Compound & Symmetry & Case & Method & Remark & Result & experiment \\
\hline
Y$_{2}$MnS$_{4}$ & Cmc2$_{1}$ & neutral sulfur vacancy (V$_\text{S}$) (site 3 of 4), 28 atoms per supercell & r2SCAN+rVV10 & not the ground state; doubtful: the moment doesn't fit the electron count, so bands are partly filled on this k-mesh & calculated largest eigenvalue gap in the neighborhood of the Fermi level 0.420 eV; calculated highest occupied to lowest unoccupied eigenvalue gap 0.000 eV & - \\
MgY2GeO6 & R-3 & - & hybrid DFT (HSE06) & - & calculated largest eigenvalue gap in the neighborhood of the Fermi level 6.768 eV; calculated highest occupied to lowest unoccupied eigenvalue gap 6.768 eV & - \\
ordered Sn$_{0.5}$Ge$_{0.5}$S$_{0.75}$Se$_{1.25}$ & P3m1 & - & HSE06+D3(BJ) & - & calculated largest eigenvalue gap in the neighborhood of the Fermi level 0.420 eV; calculated highest occupied to lowest unoccupied eigenvalue gap 0.420 eV & - \\
Ba5Ta4O15 & P-3m1 & Pb substituting for Ta (3-fold site), 1 in 4 & hybrid DFT (HSE06) & - & calculated largest eigenvalue gap in the neighborhood of the Fermi level 2.301 eV; calculated highest occupied to lowest unoccupied eigenvalue gap 0.000 eV; net magnetic moment of the simulation cell (spin only) 1 μB; maximum local spin moment 0.321 μB & undoped Ba5Ta4O15 (layered perovskite type, P-3m1): band gap 3.9 eV (powder) \\
ordered Sn$_{0.25}$Ge$_{0.25}$Si$_{0.5}$O$_{2}$ & P2/m & antimony replacing tin (Sb$_\text{Sn}$), substituted fraction x = 1/4 & DFT (PBEsol) & - & calculated largest eigenvalue gap in the neighborhood of the Fermi level 1.820 eV; calculated highest occupied to lowest unoccupied eigenvalue gap 0.000 eV & - \\
HgZn3SeTe3 & Amm2 & Al substituting for Zn (next to 1 Se and 3 Te), 1 in 12 & hybrid DFT (HSE06) & - & calculated largest eigenvalue gap in the neighborhood of the Fermi level 0.784 eV; calculated highest occupied to lowest unoccupied eigenvalue gap 0.000 eV & - \\
Sr$_{4}$PbO$_{5}$ & I4 & neutral interstitial copper atom (Cu$_\text{i}$), 30 atoms per supercell & AM05 & - & calculated largest eigenvalue gap in the neighborhood of the Fermi level 1.185 eV; calculated highest occupied to lowest unoccupied eigenvalue gap 0.169 eV & - \\
GaAl$_{2}$PSb$_{2}$ & P1 & germanium replacing antimony (Ge$_\text{Sb}$) (site 2 of 4), substituted fraction x = 1/8 & TASK & - & calculated largest eigenvalue gap in the neighborhood of the Fermi level 0.801 eV; calculated highest occupied to lowest unoccupied eigenvalue gap 0.000 eV & - \\